An added Y atom (bonded to 7 O at 2.10 to 2.67 Å and 1 N at 2.87 Å; 2.8 Å into the monoclinic HfO2(010) from the electrode's outer plane) at Y on Hf's site (2.8 Å into the monoclinic HfO2(010) from the electrode's outer plane) in a stack of MIM structure with a monoclinic HfO₂(010) dielectric and TiN(001) electrodes was studied in r2SCAN meta-GGA (remark: one small model of the interface; the stack has a lower, rebuilt form), where its Bader charge of Y (ground state) equals 2.24 e and its gain of electrons on the atom with a core hole (in the bands within about 1 eV of the Fermi level) equals 0.19.

Within r²SCAN-D4/SMD//B3LYP-D4, oxidation by aqueous HO₂⁻ of the Si–H bond in silicon modeled as a Si(SiH₃)(OH)₂–H cluster (3 further explicit waters, etchant at 1 mol/L, multistep oxidation) (remark: this method missed its lab check; the change with temperature is unreliable) is found to have a log10 of the Eyring rate per bond in s⁻¹ (80 °C, 1 mol/L of etchant) of 7.8.

Within harmonic transition-state theory on r²SCAN+rVV10//rev-vdW-DF2, SiH₃SiH₂SiH₂* dissociation to SiH₃SiH₂* + SiH₂* on CoSi₂(111)-Si (remark: the same calculation in rev-vdW-DF2 missed its lab check on barriers; a pose with a barely broken bond is lower) is found to have a log10 of the forward rate constant in s⁻¹ (200 °C) of 10.7, a log10 of the forward rate constant in s⁻¹ (300 °C) of 11.0 and a log10 of the forward rate constant in s⁻¹ (400 °C) of 11.2.

Within RPBE//r²SCAN+rVV10, initially bare rutile SnO2(110), after replacing 7.0 O per nm² by 2 Cl each (1.29 nm² cell) (remark: a rebuilt layer, which a real surface needn't reach; sensitive to the slab's thickness) is found to have a shift of the vacuum level from the unmodified surface (against the potential deep in the slab) of 0.65 eV.

gaseous Hf(OMe)4(PH3)⁺ (doublet, rearranged, cation of: tetramethoxo(phosphine)hafnium) was studied in ωB97X-D3(BJ), where its shortest Hf-O distance equals 1.903 Å and its Hf-P distance equals 2.907 Å.

MoO adsorbed on the Mo (110) facet was studied in rev-vdW-DF2, where its shortest bond from adsorbate Mo to surface Mo equals 2.40 Å, its shortest bond from adsorbate O to surface Mo equals 2.12 Å and its Mo-O bond length within the adsorbate equals 2.17 Å.

Within rev-vdW-DF2//r²SCAN+rVV10, the reaction N-AlEt2* + NH3 → N-AlEt(NH2)* + C2H6 (co-reactant's ligand exchange; following N-H* + AlEt3 → N-AlEt2* + C2H6; the grafted Al is bonded to one N and one NH2 of the surface) on AlN(10-10), with one NH2 on each top Al and one H on each top N (0.93 nm² cell) (remark: not checked against measurements) is found to have an adsorption energy before reaction (negative if bound) of -0.38 eV, a reaction energy (from the separated reactants to the separated products) of -0.72 eV, a reaction energy (from the separated reactants to the separated products, at the best site found) of -1.24 eV, a reaction energy (from the separated reactants to the adsorbed products, before desorption) of -0.97 eV and a desorption energy of the gaseous product of 0.25 eV.

Within LC-ωPBE-D3(BJ)/SMD//B3LYP-D4 with no outer waters, the substitution step from [RuO₂F(OH)(H₂O)] + HF to [RuO₂F₂(H₂O)] + H₂O in water (remark: not checked against measurements, and ωB97M-V/SMD's mean absolute error on binding constants is 8.1 log units) is found to have a log10 of the equilibrium constant at 25 °C of 0.1.

An O atom (bonded to 3 Ga at 1.82 to 1.99 Å) in amorphous phase of InGaZnO₄ (270 K/ps quench) (defect-free, quenched sample 6) was studied in HSE06 on r²SCAN geometries (remark: such values missed their lab check; a learned potential made the glass), where its quadrupole coupling C_Q of ¹⁷O equals 5.94 MHz.

Zn at the Σ11 (113)[1-10] symmetric tilt grain boundary in fcc Rh (substituting for Rh, 2.78 solute atoms per nm²) was studied in r2SCAN meta-GGA, where its shortest Zn-Rh distance equals 2.52 Å, its Bader charge of the Zn solute equals 0.49 e and its expansion normal to the boundary, relative to the clean one equals -0.01 Å.

As-site-doped InAs (F-43m) with 6.6×10²⁰ O atoms per cm³ (3.7% of that sublattice) (periodic array of neutral dopants, at the undoped r2SCAN+rVV10 lattice, no spin-orbit coupling) was studied in r2SCAN meta-GGA (remark: not checked against measurements; its carriers are neither clearly free nor bound; the conduction band edge is ill-defined), where its shift on doping of the lowest level into which the conduction band edge splits equals -0.748 eV, its spectral weight of the lowest level into which the conduction band edge splits equals 54 %, its shift on doping of the second-lowest level into which the conduction band edge splits equals 0.581 eV and its spectral weight of the second-lowest level into which the conduction band edge splits equals 41 %.

regular O site near the interface between amorphous InGa₃Zn₂O₈ and amorphous HfO₂ on top of it (4.0 Å into the amorphous InGa3Zn2O8 from interface 2, total charge +1, reaction: O-H → H on another O, sought towards the channel's middle) was studied in r2SCAN meta-GGA (remark: one path at one site in one model; may include a change elsewhere in the stack; not checked against measurements), where its forward barrier equals 1.08 eV.